Formula & Space group & Method & Remark & Electron effective mass [m0] \\
\hline
LiTiPdGa & F$\bar{4}$3m, cubic & SOGGA & - & 2.43 \\
Sn$_3$GeSi$_{10}$ & R3m, rhombohedral & HSE06 & - & 0.30 \\
Cs$_2$MgBrClI$_2$ & Immm, orthorhombic & LDA & - & 0.37 \\
CsMgH$_2$F & P4/mmm, tetragonal & SOGGA & - & 0.37 \\
RbZn$_2$AlS$_4$ & I$\bar{4}$2m, tetragonal & PBEsol & - & 0.19 \\
Y$_4$N$_2$Br$_3$Cl$_3$ & Cm, monoclinic & HSE06 & - & 1.59 \\
CuBOSe & Cc, monoclinic & PBEsol & - & 0.22 \\
Hg$_3$SSe$_2$ & C2/c, monoclinic & r2SCAN & - & 0.31 \\
K2NiBr5 & I4mm & PBEsol & doubtful: the gap is so narrow that the bands may be inverted & 1.05 \\
Ag$_2$HgGeTe$_3$S & Cm, monoclinic & r2SCAN & - & 0.08 \\
CsInC$_2$S$_6$ & R$\bar{3}$, rhombohedral & mBJ & - & 1.00 \\
MgZn$_3$Sn$_4$As$_8$ & P1, triclinic & r2SCAN+rVV10 & - & 0.04 \\
SrMg$_3$Ge$_2$ & Pn$\bar{3}$m, cubic & r2SCAN & - & 0.19 \\
Sn$_2$OFBr & Cmme, orthorhombic & rVV10 & - & 0.32 \\
Sr$_4$AlGa$_3$O$_{10}$ & Fmm2, orthorhombic & PBEsol & - & 0.27 \\
ZrSnPtSe$_6$ & Cm, monoclinic & r2SCAN+D3(BJ) & - & 0.75 \\
AgCuAl2S4 & I-42m & r2SCAN & - & 0.25 \\
K₂PbHfTe₄ (potassium lead hafnium telluride) & #10 & HSE06 & doubtful & 0.44 \\
Y$_3$BiSe$_4$F$_4$ & P3m1, trigonal & rVV10 & - & 0.39 \\
In$_2$Ga$_5$P$_4$As$_3$ & Cm, monoclinic & HSE06 & - & 0.08 \\
ScSbSe3 & P21/m & TASK & - & 0.72 \\
BaSr$_2$La$_3$N$_3$O$_3$ & Cm, monoclinic & r2SCAN & doubtful & 0.73 \\
B4NP3 & P3m1 & r2SCAN & - & 0.28 \\
Ta$_3$Mn$_3$Ir$_3$Al$_2$Tl & Imm2, orthorhombic & r2SCAN & doubtful & 0.35 \\
MgCdHg$_2$Te$_4$ & P$\bar{4}$2m, tetragonal & LDA & - & 0.04 \\
ScSbO$_4$ & Cmmm, orthorhombic & AK13 & - & 0.45 \\
HgZn$_2$S$_3$ & C2, monoclinic & r2SCAN & - & 0.20 \\
Rb$_2$BiSbO$_4$ & C2, monoclinic & r2SCAN & - & 0.89 \\
NaInI4 & I-4 & WC & - & 2.54 \\
HfZrTiSeS5 & Cm & r2SCAN & doubtful & 0.80 \\
YAgS2 & P-3m1 & WC & - & 0.55 \\
yttrium niobate & P2$_1$/c, monoclinic & AM05 & doubtful & 0.66 \\